First-principles data

1. the reaction Ru(cymene)* → Ru(cyclo[C(CH(CH2)(CH3))CHCHC(CH3)CHCH])* + H* on Ru(10-15), cymene: p-cymene: harmonic transition-state theory on r2SCAN+rVV10//rev-vdW-DF2 (remark: the same calculation in rev-vdW-DF2 missed its lab check on barriers; an adsorbate's ring lies on the surface, and has nearly left its metal) log10 of the forward rate coefficient in s⁻¹ at 200 °C 9.4, log10 of the forward rate coefficient in s⁻¹ at 300 °C 10.0, log10 of the forward rate coefficient in s⁻¹ at 400 °C 10.5
2. the reaction HCOOH* → HCOO* + H* on Mo(321) precovered with 1.8 acac per nm², 1.67 nm² cell, acac: acetylacetonate: harmonic transition-state theory on RPBE//rev-vdW-DF2 (remark: the layer has a lower arrangement that the search missed) log10 of the forward rate coefficient in s⁻¹ at 200 °C 5.9, log10 of the forward rate coefficient in s⁻¹ at 300 °C 7.1, log10 of the forward rate coefficient in s⁻¹ at 400 °C 7.9, log10 of the site-normalized backward rate constant in s⁻¹ at unit coverages, 300 °C -0.2
3. the reaction CHCCCHCHO* → CHCCCHCO* + H* on Ir(100): harmonic transition-state theory on optB88-vdW//rev-vdW-DF2 (remark: the same calculation in rev-vdW-DF2 missed its lab check on barriers) log10 of the forward rate coefficient in s⁻¹ at 200 °C 7.7, log10 of the forward rate coefficient in s⁻¹ at 300 °C 8.7, log10 of the forward rate coefficient in s⁻¹ at 400 °C 9.5, log10 of the site-normalized backward rate constant in s⁻¹ at unit coverages, 300 °C 4.2
4. splitting of Rh(CH$_{2}$CHCH$_{2}$)$_{2}$(CH$_{2}$CHCH)* into co-products Rh(CH$_{2}$CHCH$_{2}$)$_{2}$* and CH$_{2}$CHCH* on the (100) face of rhodium: harmonic transition-state theory on r2SCAN+rVV10//rev-vdW-DF2 (remark: the same calculation in rev-vdW-DF2 missed its lab check on barriers; a bond is so stretched that an adsorbate may be little more than its pieces; the path may not begin at the reactant's pose) log10 of the forward rate coefficient in s⁻¹ at 200 °C 11.3, log10 of the forward rate coefficient in s⁻¹ at 300 °C 11.6, log10 of the forward rate coefficient in s⁻¹ at 400 °C 11.9